Simulation summary

MgAu2Al (I4/mmm); optPBE-vdW (remark: doubtful: the cell and its end members may not have kept one structure); excess enthalpy over a mechanical mixture of I4/mmm Mg3Al and I4/mmm Au3Al: -364.0 meV per atom